Calculated properties

## RuMo3CN [C2, #5]
r2SCAN results
mean atomic volume: 12.0 A^3/atom

## Nb6Mo5Ti [Immm]
PBEsol results
mean atomic volume: 16.3 A^3/atom